According to r2SCAN+rVV10, Cs2Mg4In2P3 (space group I4/mmm) has a density of 3.53 g cm⁻³, a cohesive energy E_c of 2.86 eV atom⁻¹ and an electronic DOS g(E_F) of 0.25 per eV per atom.
At the DFT-HSE06 level, BeHCO (space group P3m1) shows a computed band-gap energy of 3.92 eV.
According to r2SCAN+rVV10, monoclinic Re1 Te2 W1 (space group No. 6) has a V/N of 26.9 Å³/atom.
According to r2SCAN+rVV10, rhombohedral Ge2 Sb2 Te1 (space group No. 166) has a V/N of 25.2 Å³/atom.